Simulation summary

Calculations on ordered Si0.5Ge0.5O2 (Cmmm) with GW (G₀W₀@PBE) yield a computed direct gap Eg,dir of 5.370 eV.

With PET-OMat-S (machine-learned potential), we obtain for ordered AlAs0.75Sb0.25 (Amm2) (remark: without LO-TO splitting) a top zone-centre optical mode of 364 1/cm.

With r²SCAN, we obtain for ZrVN2 (zirconium vanadium nitride) (P-3m1) (remark: doubtful) an atomic volume of 10.8 A^3/atom.

Calculations on CdZnO2 (P4/mmm) with PBE+D3(BJ) yield a formation enthalpy of -0.97 eV per atom.

Calculations on CdGe2Te3 (P-3m1) with GGA-PBE yield an atomic volume of 27.5 A^3/atom.

With r²SCAN, we obtain for K2NaCl3 (potassium sodium chloride) (P3m1) (P3m1 ordered phase, 33% dissimilar pairs) (remark: doubtful: it includes the strain energy of another functional's geometry) a ΔE relative to the P-3m1 ordered structure (33% unlike pairs) of -0.013 meV/atom.

With PBE+U, we obtain for Li4CrMnO6 (C2/c) a unit-cell edge length a of 5.043 angstrom, a b of 8.616 angstrom, a lattice parameter c of 9.698 angstrom and a β angle of the conventional unit cell of 98.90 °.

With GGA-PBEsol, we obtain for PbSnSTe (R3m) ((0001) biaxial strain, ε = -1.5%) an atomic volume of 27.8 A^3/atom.